Simulation summary

With DD-r²SCAN, we obtain for a P substitutional on O (PO) in cubic magnesium monoxide (MgO) (space group Fm3̄m) (overall spin moment 1 μB when the defect charge is +2, 2 μB when it is +1) (remark: one charge is never the lowest (negative U); a lower electronic state was found; one vibration describes it poorly; such barriers missed their lab check, and real ones can be far lower) a classical electron-capture energy barrier from the crossing of the configuration-coordinate curves, initial charge +2 of 1.66 eV and a ΔEb for e⁻ capture (Marcus), initial charge state +2 of 0.87 eV.